PET-OMat-S (machine-learned potential) gives Ag5NbZn4 in #123 (remark: without LO-TO splitting) a highest optical phonon frequency at Γ of 181 1/cm.